## BaSrIn2O6 (space group Fm-3m)
RPA@r²SCAN results
remark: doubtful: the cell and its end members may not have kept one structure
BaInO3–SrInO3 mixing energy (Pm-3m endmembers as reference): -7.970 meV per atom